Ge2Si5C (space group Cm), (010) surface, 7.3 Å film
functional: HSEsol
remark: doubtful: it includes the strain energy of another functional's geometry
surface energy: 1.1 J m⁻²

TiMnCoGe (110) (space group F-43m), slab thickness = 8.1 Å
functional: SevenNet-0 (machine-learned potential)
surface energy: 1.3 J m⁻²

Hf2CN4 (10-11) (space group P-3m1), slab thickness = 5.7 Å
functional: SevenNet-0 (machine-learned potential)
surface energy: 0.8 J m⁻²

HfZrCN (100) (space group I-4m2), slab thickness = 6.9 Å
functional: DFT-HSE06
remark: doubtful: it includes the strain energy of another functional's geometry
surface energy: 1.7 J m⁻²

Sr4O3F2 (010) (space group C2/m), slab thickness = 3.6 Å
functional: SevenNet-l3i5+D3(BJ) (machine-learned potential)
surface energy: 0.9 J m⁻²

La3Pt2NiIn3 (10-10) (space group P-62m), slab thickness = 13.1 Å
functional: DFT-r2SCAN
surface energy: 1.2 J m⁻²

Ta4Ru (100) (space group I4/m), slab thickness = 7.2 Å
functional: mBEEF
remark: doubtful: it includes the strain energy of another functional's geometry
surface energy: 2.8 J m⁻²

Cu3In2 (space group P-3m1), (0001) surface, 21.5 Å film
functional: vdW-DF3-opt1
remark: doubtful: it includes the strain energy of another functional's geometry
surface energy: 1.1 J m⁻²

YWN3 (010) (space group Pmc2_1), slab thickness = 5.9 Å
functional: PET-OMAD-S+D3(BJ) (machine-learned potential)
surface energy: 1.5 J m⁻²

ZrZn3 (space group P63/mmc), (0001) surface, 6.5 Å film
functional: DFT (LDA)
remark: doubtful: it includes the strain energy of another functional's geometry
surface energy: 1.8 J m⁻²

Ba2CaNbO6 (010) (space group C2/m), slab thickness = 8.9 Å
functional: DFT (LDA)
remark: doubtful: it includes the strain energy of another functional's geometry
surface energy: 1.2 J m⁻²

calcium carbonate (001) (space group P-1), slab thickness = 18.7 Å
functional: HISS
remark: doubtful: it includes the strain energy of another functional's geometry
surface energy: 0.4 J m⁻²
experimental value: CaCO3 (R-3c): surface energy = 0.23 J/m² (single crystal, 298 K)